DFT results

With vdW-DF2, we obtain for a (010)-oriented surface of Pt1 S1 Te1 (space group P21/m) (13.6 Å film) (remark: doubtful: it includes the strain energy of another functional's geometry) a surface energy of 0.7 J/m2.
With r²SCAN+rVV10, we obtain for a (100)-oriented surface of Mn1 N3 Zn2 (space group Cmc21) (14.1 Å film) (remark: not the ground state; doubtful: it includes the strain energy of another functional's geometry) a surface energy of 1.4 J/m2.
Calculations on a (110)-oriented surface of Fe1 Ru2 Ta1 (space group Fm-3m) (8.6 Å film) with DFT (r2SCAN) yield a surface energy of 2.8 J/m2.
With DFT-PBEsol, we obtain for a (10-10)-oriented surface of Al5 Si1 (space group P-62m) (8.4 Å film) a surface energy of 1.1 J/m2.
With DFT (r2SCAN), we obtain for a (100)-oriented surface of In6 Pd4 Sr1 (space group I-42m) (10.5 Å film) a surface energy of 1.1 J/m2.
With DFT (LDA), we obtain for the (110) surface of Sc4GeTe4 (space group C2/m) (11.3 Å film) (remark: doubtful: it includes the strain energy of another functional's geometry) a surface energy of 1.1 J/m2.
Calculations on the (0001) surface of Rh2Al3 (space group P-3m1) (10.2 Å film) with hybrid DFT (HSE06) (remark: doubtful: it includes the strain energy of another functional's geometry) yield a surface energy of 1.6 J/m2.
With rVV10, we obtain for a (110)-oriented surface of Fe1 W3 (space group Fm-3m) (6.5 Å film) (remark: doubtful: it includes the strain energy of another functional's geometry) a surface energy of 3.1 J/m2.